DFT results

With HISS, we obtain for a regular Si atom (as a self-trapping site) near the interface of SiO2 on Si3N4 (5.4 Å into the amorphous Si3N4 from interface 1, at a site bonded to 4 N, Fermi level at the VBM of amorphous Si3N4) (remark: one site in one model; the carrier is trapped on other atoms nearby; not checked against measurements) an E$_{form}$ in charge state q = -1, referenced to the as-built neutral configuration of 3.87 eV.
Calculations on a normal Si-Si bond near the interface between SiO$_{2}$ and Si$_{0.75}$Ge$_{0.25}$(001) strained to the Si lattice constant (1.5 Å into the Si0.75Ge0.25 from interface 1, at a site bonded to 1 O + 3 Si, Fermi level at the VBM of Si0.75Ge0.25) with DFT-HSE06 (remark: one site in one model; not checked against measurements) yield an E$_{form}$ in charge state q = +2, referenced to the as-built neutral configuration of 1.68 eV and an E$_{form}$ in charge state q = 0, referenced to the as-built neutral configuration of 0.00 eV.
With HISS, we obtain for a regular Si atom (as a self-trapping site) near the interface of SiO2 on the polar faces of 4H-SiC (5.3 Å into the amorphous SiO2 from interface 2, the C face, (000-1), of 4H-SiC against SiO2, at a site bonded to 4 O, Fermi level at the VBM of 4H-SiC) (remark: one site in one model; not checked against measurements) an E$_{form}$ in charge state q = 0, referenced to the as-built neutral configuration of 0.00 eV.
With DFT-r2SCAN, we obtain for a regular Si atom (as a self-trapping site) near the interface of HfO2/SiO2 on Si(110) (2.4 Å into the amorphous SiO2 from interface 1, the upper (110) face of Si against SiO2, at a site bonded to 4 O, Fermi level at the VBM of Si) (remark: one site in one model; not checked against measurements) an E$_{form}$ in charge state q = 0, referenced to the as-built neutral configuration of 0.00 eV.